Mg2CdZn2Te5 (I-4m2) | DFT (PBEsol) | volume: 31.3 Å³ per atom
Cu4Au4In (Cm) | r2SCAN meta-GGA (remark: doubtful: it includes the strain energy of another functional's geometry) | formation energy: -0.05 eV per atom
AlInSe5 (Cc) | rev-vdW-DF2 (remark: doubtful) | hole mass (harmonic mean over directions): 1.122 m_e
Fe2CoSnN (P4/mmm), neutral cobalt-on-tin antisite defect (Co_Sn), 30-atom cell, from the pure elements | SevenNet-l3i5 (machine-learned potential) | formation energy: -0.21 eV